Ti4Pd4Zn (I4/mmm), (001) surface, 5.7 Å film by r²SCAN -> surface energy γ 1.92 J/m^2
Zr$_3$CoBi(100) surface (No. 11), 13.5 Å film by r2SCAN+rVV10 -> DOS within ~0.2 eV of E$_F$ 0.874 states/eV per atom